Computed values

| Formula | Space group | Method | Result |
|---|---|---|---|
| orthorhombic ZnAu2Pd3 | Cmmm | DFT (r2SCAN) | electrons per atom (filled shells, Pd 4d) 9.5; band centre from the Fermi level (filled shells, Pd 4d) -2.46 eV; electrons per atom (filled shells, Au 5d) 9.7; band centre from the Fermi level (filled shells, Au 5d) -3.98 eV; electrons per atom (filled shells, Zn 3d) 10; band centre from the Fermi level (filled shells, Zn 3d) -7.08 eV |
| tetragonal AgSr3 | P4/mmm | DFT (r2SCAN) | mean Bader basin volume (Sr) 40.2 Å³; mean Bader basin volume (Ag) 47.5 Å³ |